First-principles data

methylated amorphous SiO2 as a model for SiOCH, with 2.8 Si–CH3 nm⁻² and 1.4 OH nm⁻², reaction OH* + Hthd → thd* + H2O (Hthd = 2,2,6,6-tetramethyl-3,5-heptanedione (enol)), lateral cell area: 1.45 nm² by r2SCAN+rVV10 (remark: one patch of a glass that a learned potential made; the slab may have a lower form) -> Bader charge on the reacting Si atom in the transition state 3.35 e, Bader charge on the reacting H atom in the transition state 0.65 e